Simulation summary

The solute In on the (111) surface of Cu in Fm-3m (unreconstructed, with the A step (close-packed, with a square microfacet), on the vicinal (557) surface with terraces 12.4 Å wide, one In per 7.6 Å of step, relative to In in place of a top-layer Cu atom in the terrace's middle) was studied in DFT-PBEsol (remark: not checked against measurements; sensitive to the k-mesh), where its relative energy of the solute on a step-edge Cu lattice site equals -0.13 eV, its site energy for substitution of a top-layer Cu atom at the foot of the step equals 0.27 eV, its site energy as a step-attached adatom (extra Cu atom referenced to the bulk) equals 0.04 eV and its terrace adatom site energy E<sub>site</sub> (bulk reference for the extra host Cu atom) equals 0.62 eV. α-PbO2-type TiO2 with 2 N for O and 1 O vacancy in 8 formula units (lowest arrangement found, stress-free, space group P1) was studied in HSE06 on r2SCAN+rVV10 geometries (remark: not checked against measurements; the α-PbO2-type cell is partly reconstructed; the α-PbO2-type cell's phonons weren't tested), where its calculated band gap equals 3.69 eV. the gas-phase bond fission of Zr(O)H<sub>2</sub> yielding Zr(O)H + H was studied in ωB97M-V//ωB97X-D3(BJ) (remark: not checked against measurements), where its bond cleavage energy at 0 K equals 3.04 eV. Within DFT (r2SCAN), an ordered alloy with silicon at a site fraction x = 1/8 on the arsenic sublattice of gallium monoarsenide in F-43m (neutral Ga8As7Si cell of symmetry F-43m, in tension along [111], other stresses relaxed) is found to have a transverse strain ε<sub>⊥</sub> orthogonal to [1-10] and the load under an applied tensile strain of 1% of -0.2 %, a transverse strain ε<sub>⊥</sub> orthogonal to [1-10] and the load under an applied tensile strain of 2.5% of -0.6 %, a transverse strain ε<sub>⊥</sub> orthogonal to [1-10] and the load under an applied tensile strain of 5% of -1.0 %, a transverse strain ε<sub>⊥</sub> orthogonal to [1-10] and the load under an applied tensile strain of 7.5% of -1.4 %, a transverse strain ε<sub>⊥</sub> orthogonal to [1-10] and the load under an applied tensile strain of 10% of -1.6 % and a transverse strain ε<sub>⊥</sub> orthogonal to [1-10] and the load under an applied tensile strain of 12.5% of -1.9 %. gaseous GeMe3(OH) (name: hydroxytrimethylgermane) was studied in binary-encounter-Bethe (BEB) theory on Hartree-Fock orbitals with an ωB97M-V threshold (remark: not checked against measurements), where its total electron-impact ionization cross section Q<sub>ion</sub>(70 eV) equals 13.6 Å², its total electron-impact ionization cross section Q<sub>ion</sub>(100 eV) equals 13.3 Å², its total electron-impact ionization cross section Q<sub>ion</sub>(200 eV) equals 10.5 Å², its total electron-impact ionization cross section Q<sub>ion</sub>(500 eV) equals 6.18 Å² and its total electron-impact ionization cross section Q<sub>ion</sub>(1000 eV) equals 3.74 Å². Within ωB97M-V/SMD//B3LYP-D4, the splitting of the Si–N linkage of Si(NHSiH<sub>3</sub>)(OSiH<sub>3</sub>)(OH)-NHSiH<sub>3</sub> (a molecular model of silicon oxynitride) by a molecule of HF in aqueous media (3 further explicit waters, etchant at 1 mol/L, associative path) (remark: this method missed its lab check) is found to have an electronic energy of the entrance-channel complex relative to the separated-reactant asymptote of -25.7 kJ mol⁻¹, an electronic energy change from the separated reactants to the first transition state (forming the Si-F bond) of -14.4 kJ mol⁻¹, an electronic energy of the first intermediate (adduct) relative to the separated reactants of -76.3 kJ mol⁻¹, a ΔE<sub>elec</sub> of INT2 (adduct) vs. separated reactants of -78.5 kJ mol⁻¹, an electronic energy of TS2 (Si-N bond cleavage) relative to the separated reactants of -65.1 kJ mol⁻¹ and a product complex (PC) electronic energy relative to infinitely separated reactants of -71.8 kJ mol⁻¹. Within binary-encounter-Bethe (BEB) theory on Hartree-Fock orbitals with an ωB97M-V threshold, gaseous SiEt3 (name: triethylsilicon) (remark: not checked against measurements) is found to have a total electron-impact ionization cross section Q<sub>ion</sub>(8 eV) of 0.252 Å², a total electron-impact ionization cross section Q<sub>ion</sub>(10 eV) of 0.687 Å², a total electron-impact ionization cross section Q<sub>ion</sub>(12 eV) of 1.27 Å², a total electron-impact ionization cross section Q<sub>ion</sub>(15 eV) of 2.96 Å², a total electron-impact ionization cross section Q<sub>ion</sub>(20 eV) of 7.48 Å² and a total electron-impact ionization cross section Q<sub>ion</sub>(30 eV) of 14.0 Å². Within PBE0-D3(BJ)//ωB97X-D3(BJ), dissociative electron attachment to gas-phase HfHCl<sub>2</sub> yielding Cl⁻ and HfHCl (remark: not checked against measurements) is found to have a thermochemical threshold at 0 K of 1.88 eV.